Crystal	Case	Theory	Remark	Result
(111) surface of germanium with every outermost atom terminated by a single hydrogen atom	etch step (*Ge)3GeH + HF(g) → (*Ge)2GeHF + *GeH (HF breaking the Ge-Ge back bond), 1.25 nm² surface cell	r2SCAN+rVV10	-	Ge-F distance at the transition state (a bond that the reaction forms) 2.02 Å; Ge-H distance at the transition state (a bond that the reaction forms) 1.79 Å; scissile F–H bond length in the transition structure 1.14 Å; scissile Ge–Ge bond length in the transition-state geometry 3.17 Å; lower limit for the imaginary reaction-coordinate frequency of the activated complex 610 cm⁻¹
Si(100)-(2×1) surface with every surface dimer terminated by one H per atom	etch step (*Si)2(*SiH)GeF + HF(g) + H2O(g) → (*Si)(*SiH)GeF2 + *SiH + H2O(g) (HF breaking the Ge-Si back bond, with H2O as the proton's relay; Ge in place of the reacting Si atom), 1.18 nm² surface cell	r2SCAN+rVV10	-	Ge-F separation at the saddle point (bond formed in the reaction) 1.82 Å; O-H separation at the saddle point (bond formed in the reaction) 1.00 Å; Si-H separation at the saddle point (bond formed in the reaction) 1.83 Å; F-H separation at the saddle point (bond broken in the reaction) 1.52 Å; O-H separation at the saddle point (bond broken in the reaction) 1.21 Å; Ge-Si separation at the saddle point (bond broken in the reaction) 3.05 Å
2×1-reconstructed Si₀.₅Ge₀.₅(100) surface, one F per dimer atom	etch step (*Ge)2(*SiF)GeF + F(g) → (*Ge)2GeF2 + *SiF• (F• breaking the Ge-Si dimer bond, from the Ge side), 1.22 nm² surface cell	r2SCAN+rVV10	its electronic state is in doubt; one random arrangement of the alloy	Ge-F separation at the saddle point (bond formed in the reaction) 1.75 Å; Ge-Si separation at the saddle point (bond broken in the reaction) 2.73 Å; lower bound on the barrier's imaginary frequency along the reaction coordinate at the transition state 91 cm⁻¹